DFT results

When In4Al3P6Sb (R3m) is calculated with HSE06, the conduction-band effective mass is 0.13 m₀. We ran r2SCAN+rVV10 on C7H5IO2 (P21) and found that its conduction-band effective mass is 4.07 m₀. When YAgSSe (P21) is calculated with r2SCAN, the conduction-band effective mass is 0.43 m₀. We ran r2SCAN on N-Nb2O5 (C2/m) (+3% biaxial strain in the (100) plane) and found that its conduction-band effective mass is 0.69 m₀. Experiment gives Nb2O5 (α) an electron mass of 4 m_e (oxygen-deficient, n-type, Seebeck effect). We ran HSE12 on Cs2AgAuSe2 (P-6m2) (remark: doubtful: the gap is so narrow that the bands may be inverted) and found that its conduction-band effective mass is 0.03 m₀. When C14H12O8S4 (P-1) (+3.6% uniaxial strain along [100], other dimensions held) is calculated with LDA (remark: doubtful), the conduction-band effective mass is 3.15 m₀. When Zn$_{2}$HgMg$_{2}$Se$_{5}$ (I$\bar{4}$m2) is calculated with PBEsol, the conduction-band effective mass is 0.10 m₀. We ran MS0 on SnMg$_{6}$O$_{8}$ (Fm$\bar{3}$m) (+1.5% biaxial strain in the (001) plane) and found that its conduction-band effective mass is 0.35 m₀. We ran rVV10 on Sn$_{4}$H$_{6}$Cl$_{10}$Ge$_{4}$ (P$\bar{1}$) and found that its conduction-band effective mass is 0.66 m₀. We ran BLYP on cubic silver tantalate (on the lattice of KTaO3) and found that its conduction-band effective mass is 0.35 m₀. We ran PBEsol on GaAl3BP5 (R3m) (-0.5% biaxial strain in the (10-10) plane) and found that its conduction-band effective mass is 0.22 m₀. When C8H26Al2N4 (P-1) (at 6 GPa) is calculated with LDA, the conduction-band effective mass is 1.40 m₀. When AgCa$_{2}$LiCl$_{6}$ (R3) (at 2 GPa) is calculated with LAK, the conduction-band effective mass is 0.51 m₀. When CdK$_{2}$Cl$_{4}$ (C2/m) is calculated with LDA, the conduction-band effective mass is 0.39 m₀. We ran r2SCAN on LuInH4F2 (I4/mmm) and found that its conduction-band effective mass is 0.34 m₀. When Zn$_{2}$MgSeTe$_{2}$ (P3m1) is calculated with PBEsol+D3(BJ), the conduction-band effective mass is 0.10 m₀.